{"formula": "CaAg2Cd10", "sg": "Fmmm", "xc": "r2SCAN+rVV10", "density ρ [g/cm3]": 8.29, "energy relative to competing phases [meV per atom]": 25, "cohesive energy [eV/atom]": 1.81, "DOS(EF) [per eV per atom]": 0.40}
{"formula": "hexagonal BaTiO3", "sg": "P63/mmc", "case": "(11-22) surface", "xc": "r2SCAN", "surface energy [J/m²]": 1.29}